First-principles data

r2SCAN+rVV10//rev-vdW-DF2 predicts that the dissociation of adsorbed Hf(NH2)F4 into adsorbed Hf(NH)F4 and H on the Hf/N-terminated HfN(100) surface (remark: the same calculation in rev-vdW-DF2 missed its lab check) has an activation energy from the adsorbed reactant of 1.28 eV.

HSE06-D3(BJ)//r2SCAN+rVV10 with a CCSD(T) cluster correction gives the etch step (*Ge)GeH2(OH) + HF(g) → *GeH + GeH2F(OH)(g) (HF breaking the last Ge-Ge back bond) on H/Ge(111) at a coverage of one H on every top-layer Ge atom (simulation box with 1.25 nm² in-plane area) (remark: not checked against measurements) a pre-reaction adsorption energy (negative = favorable) of -0.45 eV, an overall reaction energy (isolated reactants to isolated products) of 0.02 eV, a final-state energy relative to the separated reactants (products still adsorbed) of -0.22 eV and an E_des of the gaseous product of 0.24 eV.

r2SCAN+rVV10 predicts that a C atom (in C2H2; bonded to H and C, and to Cl of the surface) of reacted C2H2 (turned into C2H2Cl (with Cl from the slab, on Si)) on Si(100)-(2×1):Cl with Cl–Si–Si–Cl dimers (coverage 0.85 × 10¹⁴ cm⁻²) (remark: other products may be lower) has a d(C–H) of 1.08 Å, an interatomic distance between bonded C atoms of 1.33 Å, an adsorbate–surface C–Cl bond length of 1.72 Å and a z − z(top heavy atom of the adsorbate-free surface) of 0.4 Å.

r2SCAN+rVV10 on rev-vdW-DF2 geometries gives an ordered monolayer of the carboxylic acid C13H23F3O2 (R-COOH → RCOO* + ½ H2, R = 12,12,12-trifluorododecyl) on unmodified copper (100) (areal density 4.51 nm⁻², 2-molecule supercell) (remark: this kind of calculation missed its lab check; such changes were mostly too negative) a work function change upon coating of 0.55 eV.

ωB97M-V//ωB97X-D3(BJ) predicts that gaseous Ga(OH)(Me-amd)2 (name: bis(N,N'-dimethylacetamidinato)(hydroxo)gallium) (remark: not checked against measurements; the ion is at best metastable; a dipole-bound anion wouldn't show in this basis) has an EA_ad (rearranged anion structure) of -0.09 eV.

r2SCAN+rVV10 predicts that a top La atom (originally bonded to 6 O) carrying 3 acnac (the surface has 3 H on its O atoms; acnac = 4-iminopent-2-en-2-olate) on adsorbate-free hexagonal La2O3(0001) surface (periodic surface cell, 1.20 nm² in area) (remark: a state may be metastable; crowded by its periodic images) has a Bader charge on La of 2.15 e, a total Bader charge on the ligands of -2.46 e, an outward relaxation of the La atom of 0.32 Å, a shortest La-surface bond distance, d_min of 2.25 Å and a number of remaining La–surface bonds of 3.

rev-vdW-DF2 predicts that substitutional Pd at the Ta site 4.2 Å below the Si-terminated TaSi2(10-12) surface has a vertical position of Pd above the clean surface's outermost atoms of -4.20 Å, an off-site displacement of Pd of 0.08 Å, a d_min(Pd–Si) of 2.61 Å, a net Bader charge of Pd of -0.54 e and a maximal displacement magnitude among host atoms of 0.19 Å.

r2SCAN meta-GGA predicts that interstitial Pd in TaN (P-6m2) (remark: not checked against measurements; it pushes an atom of N off its site) has a solution energy of Pd relative to bulk Pd of 12.15 eV.